Calculated properties

## Zn2Cd2SeTe3 (#115)
BEEF-vdW results
volume: 32 Å^3/atom

## Sr4La (#166)
OFR2 results
E_f: 0.1 eV per atom